[HSE06-D3(BJ)//r2SCAN+rVV10] amorphous TiO2 surface with an OH density of 4.1 nm⁻², reaction O-H* + MoCl5 → O-MoCl4* + HCl at a full inhibitor layer of trimethoxy(propyl)silane (bound by Si(nPr)(OMe)3 + H* → SiC5H13O2* + CH4O; 2.0 per nm²), cell footprint 1.46 nm² (remark: not checked against measurements; one patch of a glass that a learned potential made; the separated products may be too high): reaction energy from the separated reactants to the separated products = -0.10 eV
[a collision-limit estimate on r2SCAN-D4//PBE0-D3(BJ)] gas-phase reaction W(NtBu)2H2 → W(NtBu)2H + H (remark: not checked against measurements): log10(k∞,max/s⁻¹) at 200 °C = -19.8, log10(k∞,max/s⁻¹) at 300 °C = -13.4, log10(k∞,max/s⁻¹) at 400 °C = -8.8
[rev-vdW-DF2//r2SCAN+rVV10] pristine TiN(100), reaction MoO2Cl2 → MoO2Cl* + Cl* at a full inhibitor layer of hexafluoroacetylacetone (enol) (bound by Hhfac → C5HO2F6* + ½ H2; 2.8 per nm²), cell footprint 1.78 nm² (remark: not checked against measurements; an unconfirmed saddle): ΔE_TS (vs. separated reactants) = 0.75 eV, inhibitor-induced shift in transition-state energy (inhibited minus uninhibited surface, each at its best site) = 4.00 eV
[PBE0-D3(BJ)//ωB97X-D3(BJ)] e + NbOCl3 → Cl + NbOCl2+ + 2e (dissociative ionization, gas phase) (remark: not checked against measurements): reaction threshold energy from thermochemistry at 0 K = 13.10 eV
[r2SCAN + T-matrix and Boltzmann transport] zinc-blende gallium arsenide [No. 216], substitutional Cr on the Ga site, defect charge -1, spin moment 4 μ_B, concentration 1·10²⁰ cm⁻³, neglecting scattering by free electrons and holes (remark: this method missed its lab check on dopants that give free carriers; the defect's scattering is probably a little low; leaves out scattering by the defect's spin or reorientation; rough, as its electronic state depends on the k-points; sensitive to a small gap between the defect's levels): relative lowering of the 300 K lattice thermal conductivity = 62 %, increase in inverse thermal conductivity at 300 K = 39 m K/kW
[r²SCAN] amorphous multicomponent oxide with In, Ga and Zn cations in a mole ratio of 2:1:1, O atom (bonded to 2 In, 1 Ga and 1 Zn; 3.36 Å from the defect) at interstitial H (charge -1; as H on metal; nearest metals In at 1.8 Å, In at 2.3 Å, Zn at 2.4 Å, Zn at 3.0 Å and Zn at 3.1 Å) (remark: not checked against measurements; a learned potential made the glass; usually not the lowest form at this charge; without the cell's charged background, about 0.2 eV higher per unit of positive charge; with the core hole its sign may differ): O 1s binding energy shift without final-state effects, relative to the O average in the defect-free film = 0.55 eV, initial-state O 1s core-level shift (CLS) from the same atom's binding energy in the pristine structure = -0.22 eV
[HSE06-D3//r2SCAN+rVV10] SiMe3Cl adsorbed on β-Si3N4(0001) with 6.0 F and 6.0 NH per nm², coverage 0.67 per nm², intact (remark: not checked against measurements): adsorption energy E_ads (negative = exothermic) = -0.51 eV
[r2SCAN-D4//PBE0-D3(BJ)] the gas-phase reaction Zr(NMe2)3(NEtMe) → Zr(NMe2)2(NEtMe) + NMe2 (remark: not checked against measurements): BDE at 298 K = 344.4 kJ mol⁻¹